{"compound": "AuHf2", "space_group": "I4/mmm, #139", "method": "PET-OMAD-S (machine-learned potential)", "elastic stiffness c44 [GPa]": 82.26, "Voigt-Reuss-Hill Poisson ratio ν_VRH": 0.354, "isotropic aggregate V_P [km s⁻¹]": 3.479, "transverse elastic wave velocity in the polycrystal [km s⁻¹]": 1.654, "Debye temperature from elastic constants [K]": 204.6}
{"compound": "AlGeY", "space_group": "I41md, #109", "method": "DFT (PBEsol)", "elastic stiffness c44 [GPa]": 56.49, "Voigt-Reuss-Hill Poisson ratio ν_VRH": 0.253, "isotropic aggregate V_P [km s⁻¹]": 5.487, "transverse elastic wave velocity in the polycrystal [km s⁻¹]": 3.154, "Debye temperature from elastic constants [K]": 381.8}
{"compound": "2H-silicon carbide", "space_group": "P63mc, #186", "method": "PET-OMAD-S (machine-learned potential)", "elastic stiffness c44 [GPa]": 155.6, "Voigt-Reuss-Hill Poisson ratio ν_VRH": 0.161, "empirically estimated Vickers hardness [GPa]": 28.11, "isotropic aggregate V_P [km s⁻¹]": 11.97, "transverse elastic wave velocity in the polycrystal [km s⁻¹]": 7.610, "Debye temperature from elastic constants [K]": 1143, "measured": "SiC (3C, F-43m): Debye temperature 1200 K (quoted as acoustic-phonon Debye temperature, approximate); SiC (phase not stated): Poisson's ratio 0.16 (ceramic, hot-pressed), Knoop hardness 2500 kgf/mm² (CVD), longitudinal speed of sound 13.06 km/s, transverse speed of sound 7600 m/s (ceramic, 1.8% porosity)"}
{"compound": "AlGa2N2P", "space_group": "I-4m2, #119", "method": "DFT (PBEsol)", "elastic stiffness c44 [GPa]": 97.15, "Voigt-Reuss-Hill Poisson ratio ν_VRH": 0.270, "empirically estimated Vickers hardness [GPa]": 11.70, "isotropic aggregate V_P [km s⁻¹]": 7.296, "transverse elastic wave velocity in the polycrystal [km s⁻¹]": 4.094, "Debye temperature from elastic constants [K]": 569.8}
{"compound": "Al4As3Sb", "space_group": "I-42m, #121", "method": "GFN1-xTB (tight binding)", "elastic stiffness c44 [GPa]": 32.70, "Voigt-Reuss-Hill Poisson ratio ν_VRH": 0.340, "empirically estimated Vickers hardness [GPa]": 3.713, "isotropic aggregate V_P [km s⁻¹]": 4.924, "transverse elastic wave velocity in the polycrystal [km s⁻¹]": 2.425, "Debye temperature from elastic constants [K]": 286.9}
{"compound": "N3TaW2", "space_group": "P-6m2, #187", "method": "PET-MAD-S 1.6 (machine-learned potential)", "elastic stiffness c44 [GPa]": 82.59, "Voigt-Reuss-Hill Poisson ratio ν_VRH": 0.321, "isotropic aggregate V_P [km s⁻¹]": 5.449, "transverse elastic wave velocity in the polycrystal [km s⁻¹]": 2.795, "Debye temperature from elastic constants [K]": 427.8}
{"compound": "SrAg2Ge2", "space_group": "I4/mmm", "method": "PET-OMAD-S (machine-learned potential)", "elastic stiffness c44 [GPa]": 40.69, "Voigt-Reuss-Hill Poisson ratio ν_VRH": 0.289, "isotropic aggregate V_P [km s⁻¹]": 3.948, "transverse elastic wave velocity in the polycrystal [km s⁻¹]": 2.149, "Debye temperature from elastic constants [K]": 259.4}
{"compound": "halite (sodium chloride)", "method": "DFT (PBE)", "elastic stiffness c44 [GPa]": 12.38, "Voigt-Reuss-Hill Poisson ratio ν_VRH": 0.249, "isotropic aggregate V_P [km s⁻¹]": 4.515, "transverse elastic wave velocity in the polycrystal [km s⁻¹]": 2.611, "Debye temperature from elastic constants [K]": 303.0, "measured": "C44 13 GPa (rock-salt, 298 K), Poisson's ratio 0.25 (rock salt), longitudinal speed of sound 4.5 km/s (halite), transverse speed of sound 2.7 km/s (298 K), Debye temperature 280 K (calorimetric, fit at T near theta/2)"}